DFT results

Formula, System, Method, Remark, Result
amorphous In-Ga-Zn oxide (In:Ga:Zn = 4:1:1), "In atom (bonded to 6 O; 3.38 Å from the defect) at interstitial H (charge -1; as a hydroxyl; nearest metals In at 2.4 Å, In at 2.5 Å, In at 2.8 Å, In at 2.9 Å and In at 2.9 Å)", HSE06 on r²SCAN geometries, "such values missed their lab check, which had only other elements; a learned potential made the glass; it may ionize in a larger cell; metals trap two of the electrons, and in HSE06 such forms are almost never as stable as charge +1; includes a lasting rearrangement of the glass; the sign means little, as η is near 1", ¹¹⁵In NQCC (C_Q) 156 MHz
amorphous In-Ga-Zn oxide (In:Ga:Zn = 10:1:1), "In atom (bonded to 5 O; to 6 O without the defect; 2.37 Å from the defect) at an O vacancy holding one H (charge -1; as H on metal; the missing O was bonded to 3 In; nearest metals In at 2.1 Å, In at 2.2 Å, In at 2.4 Å, Ga at 2.9 Å and In at 3.5 Å)", HSE06 on r²SCAN geometries, "such values missed their lab check, which had only other elements; a learned potential made the glass; it may ionize in a larger cell; metals trap two of the electrons, and in HSE06 such forms are almost never as stable as charge +1; includes a lasting rearrangement of the glass; the sign means little, as η is near 1", ¹¹⁵In NQCC (C_Q) 192 MHz
a-InGaZnO4, "In atom (bonded to 5 O at 2.07 to 2.22 Å), pristine structure from quench run 4", LAK on r²SCAN geometries, "such values missed their lab check, which had only other elements; a learned potential made the glass; the sign means little, as η is near 1", ¹¹⁵In NQCC (C_Q) 247 MHz
amorphous In-Ga-Zn-O (In:Ga:Zn = 3:1:2), "In atom (bonded to 4 O; to 5 O without the defect; 3.52 Å from the defect) at an O vacancy (charge +2; the missing O was bonded to 2 In and 1 Ga; nearest metals Ga at 2.4 Å, In at 2.6 Å, Ga at 3.2 Å, In at 3.3 Å and Zn at 3.4 Å)", r2SCAN meta-GGA, "such values missed their lab check, which had only other elements; a learned potential made the glass", ¹¹⁵In NQCC (C_Q) -291 MHz; asymmetry parameter η of the electric field gradient tensor 0.89
amorphous In-Ga-Zn oxide (In:Ga:Zn = 2:1:1), "In atom (bonded to 5 O; 2.76 Å from the defect) at an O vacancy holding two H (charge +2; as one H on metal and a hydroxyl; the missing O was bonded to 3 In; nearest metals In at 1.9 Å, In at 2.1 Å, In at 2.3 Å, In at 3.1 Å and Ga at 3.3 Å)", HSE06 on r²SCAN geometries, "such values missed their lab check, which had only other elements; a learned potential made the glass", ¹¹⁵In NQCC (C_Q) -220 MHz
amorphous In-Ga-Zn-O (In:Ga:Zn = 1:3:2), "In atom (bonded to 6 O; 3.47 Å from the defect) at an O vacancy holding one H (charge +1; as H on metal; the missing O was bonded to 2 Ga and 1 Zn; nearest metals Ga at 1.7 Å, Zn at 1.9 Å, Ga at 2.1 Å, Ga at 2.9 Å and In at 3.5 Å)", LAK on r²SCAN geometries, "such values missed their lab check, which had only other elements; a learned potential made the glass", ¹¹⁵In NQCC (C_Q) 303 MHz
amorphous In-Ga-Zn oxide (In:Ga:Zn = 5:1:6), "In atom (bonded to 5 O and 1 H; to 5 O without the defect; 1.96 Å from the defect) at interstitial H (charge -1; as H on metal; nearest metals Zn at 1.7 Å, In at 2.0 Å, In at 2.8 Å, In at 3.0 Å and Zn at 3.1 Å)", r2SCAN meta-GGA, "such values missed their lab check, which had only other elements; a learned potential made the glass; usually not the lowest form at this charge", ¹¹⁵In NQCC (C_Q) 192 MHz; asymmetry parameter η of the electric field gradient tensor 0.60
amorphous indium-gallium oxide (3:1 In:Ga), "In atom (bonded to 5 O and 1 H; to 6 O without the defect; 1.74 Å from the defect) at interstitial H (charge -1; as H on metal; nearest metals Ga at 1.7 Å, In at 1.7 Å, Ga at 2.6 Å, In at 2.9 Å and In at 3.4 Å)", r2SCAN meta-GGA, "such values missed their lab check, which had only other elements; a learned potential made the glass; usually not the lowest form at this charge; includes a lasting rearrangement of the glass", ¹¹⁵In NQCC (C_Q) -244 MHz; asymmetry parameter η of the electric field gradient tensor 0.81
amorphous In-Ga-Zn-O (In:Ga:Zn = 3:1:1), "In atom (with a share of the trapped electrons; neighbours O at 2.11, 2.16, 2.26 and 2.28 Å; nearest metal In at 2.72 Å; 4.43 Å from the defect) at interstitial H (charge -1; as a hydroxyl; nearest metals Ga at 2.3 Å, In at 2.5 Å, In at 2.5 Å, In at 2.8 Å and Ga at 2.9 Å)", r2SCAN meta-GGA, "such values missed their lab check, which had only other elements; a learned potential made the glass; it may ionize in a larger cell; metals trap two of the electrons, and in HSE06 such forms are almost never as stable as charge +1; includes a lasting rearrangement of the glass", ¹¹⁵In NQCC (C_Q) -277 MHz; asymmetry parameter η of the electric field gradient tensor 0.56
a-In2O3, "In atom (bonded to 6 O at 2.13 to 2.26 Å), pristine structure from quench run 4", HSE06 on r²SCAN geometries, "such values missed their lab check, which had only other elements; a learned potential made the glass", ¹¹⁵In NQCC (C_Q) 124 MHz
amorphous In-Ga-Zn-O (In:Ga:Zn = 4:2:3), "In atom (bonded to 6 O; 3.45 Å from the defect) at interstitial H (charge -1; as H on metal; nearest metals In at 1.8 Å, In at 2.1 Å, Zn at 2.5 Å, Ga at 2.5 Å and Zn at 3.2 Å)", HSE06 on r²SCAN geometries, "such values missed their lab check, which had only other elements; a learned potential made the glass; usually not the lowest form at this charge; the sign means little, as η is near 1", ¹¹⁵In NQCC (C_Q) -204 MHz
amorphous In-Zn oxide (In:Zn = 1:3), "In atom (bonded to 6 O; to 5 O without the defect; 2.72 Å from the defect) at interstitial H (charge +1; as a hydroxyl; nearest metals Zn at 2.1 Å, Zn at 2.4 Å, In at 2.6 Å, In at 2.7 Å and Zn at 2.7 Å)", HSE06 on r²SCAN geometries, "such values missed their lab check, which had only other elements; a learned potential made the glass; includes a lasting rearrangement of the glass; the sign means little, as η is near 1", ¹¹⁵In NQCC (C_Q) -204 MHz
amorphous indium-zinc oxide (1:1 In:Zn), "In atom (bonded to 6 O; 2.98 Å from the defect) at interstitial H (charge +1; as a hydroxyl; nearest metals Zn at 2.4 Å, Zn at 2.6 Å, In at 2.6 Å, In at 2.8 Å and In at 3.0 Å)", HSE06 on r²SCAN geometries, "such values missed their lab check, which had only other elements; a learned potential made the glass", ¹¹⁵In NQCC (C_Q) -134 MHz
amorphous In-Ga-Zn-O (In:Ga:Zn = 5:1:3), "In atom (bonded to 5 O; to 6 O without the defect; 2.66 Å from the defect) at an O vacancy (charge 0; the missing O was bonded to 3 In and 1 Zn; nearest metals In at 1.7 Å, In at 1.8 Å, In at 2.7 Å, Zn at 2.7 Å and In at 3.6 Å)", LAK on r²SCAN geometries, "such values missed their lab check, which had only other elements; a learned potential made the glass; the sign means little, as η is near 1", ¹¹⁵In NQCC (C_Q) -177 MHz